Calculated properties

| Formula | Symmetry | Functional | Reflectance (450 nm) [%] | Reflectance (550 nm) [%] | Reflectance (633 nm) [%] | Reflectance (650 nm) [%] |
|---|---|---|---|---|---|---|
| YHfPt | P4/nmm | r2SCAN | 40 | 43 | 54 | 53 |
| TiRhPdCu | #47 | r2SCAN | 68 | 68 | 67 | 66 |
| CaPt<sub>3</sub>As | #129 | r2SCAN | 55 | 57 | 57 | 57 |
| Gd<sub>3</sub>NiSi<sub>2</sub> | #62 | r2SCAN | 44 | 45 | 47 | 47 |
| D023-VAl<sub>3</sub> | - | r2SCAN | 52 | 53 | 53 | 52 |
| La<sub>8</sub>As<sub>3</sub>PTe<sub>4</sub> | #166 | r2SCAN+rVV10 | 28 | 28 | 21 | 19 |
| ScPdSi | #62 | r2SCAN | 45 | 47 | 51 | 51 |
| ordered YGa<sub>0.5</sub>Al<sub>1.5</sub> | #25 | r2SCAN | 54 | 55 | 51 | 51 |
| ZrPtAg | #107 | r2SCAN | 37 | 48 | 48 | 48 |
| Mg<sub>2</sub>Rh<sub>5</sub>B<sub>2</sub>As | #127 | r2SCAN | 48 | 50 | 50 | 50 |
| La2Ni4As3P | P-4m2 | r2SCAN | 44 | 45 | 47 | 48 |
| Mg<sub>2</sub>PdGa | #11 | r2SCAN | 61 | 68 | 70 | 72 |
| AsTe2 | C2/m | r2SCAN+rVV10 | 66 | 61 | 61 | 60 |
| Ni<sub>7</sub>Ge<sub>4</sub> | #187 | r2SCAN | 41 | 46 | 50 | 52 |
| Ta<sub>2</sub>AlB<sub>6</sub> | #191 | r2SCAN | 52 | 57 | 57 | 56 |
| LaNiAl | Pnma | r2SCAN | 56 | 52 | 55 | 56 |